Within optPBE-vdW, trigonal CaZrTeO6 in P312, no. 149 is found to have a VRH shear modulus G of 46.84 GPa, a modulus of elasticity (Hill average) of 120.9 GPa, a C11 of 219.0 GPa, a C12 of 108.5 GPa and a C13 of 51.31 GPa.